{"compound": "LaGaAl", "space_group": "P-6m2", "method": "hybrid DFT (HSE06)", "elastic constant C13 [GPa]": 33.30, "elastic constant C33 [GPa]": 98.91, "elastic constant C44 [GPa]": 57.79, "Poisson's ratio (Hill average)": 0.177, "longitudinal speed of sound in a polycrystal [km/s]": 5.200, "transverse speed of sound in a polycrystal [km/s]": 3.256}
{"compound": "PbGeSi₄", "space_group": "No. 156", "method": "DFT (r2SCAN)", "energy of formation [eV/atom]": 0.22}
{"compound": "Si₄C₃Ge", "space_group": "No. 215", "system": "-3% biaxial strain in the (001) plane", "method": "DFT-PBEsol", "energy relative to the unstrained cell [meV/atom]": 22.26, "mean in-plane stress, positive in tension [GPa]": -9.795}
{"compound": "Cu₂CaSiS₄", "space_group": "No. 121", "system": "+0.8% uniaxial strain along [100]", "method": "DFT (r2SCAN)", "static permittivity": 10.0}
{"compound": "ZnSiAs2", "space_group": "R3m", "method": "hybrid DFT (HSE06)", "volume [Å³/atom]": 22.0}
{"compound": "L12 Co₃Ti", "space_group": "No. 221", "system": "-2.4% biaxial strain in the (111) plane", "method": "MN15-L", "remark": "doubtful", "density of states within about 0.2 eV of the Fermi level [states/eV per atom]": 0.805, "mean Fermi velocity [10⁵ m/s]": 2.974, "spin polarisation near the Fermi level [%]": -87.97, "largest spin moment on one atom [μB]": 1.436}
{"compound": "Sn₄PtPd", "space_group": "No. 123", "method": "hybrid DFT (HSE06)", "lowest optical phonon at the zone centre (negative if imaginary) [cm⁻¹]": 70.23}
{"compound": "NbMoSi", "space_group": "P-62m", "method": "hybrid DFT (HSE06)", "lowest optical phonon at the zone centre (negative if imaginary) [cm⁻¹]": 130.6}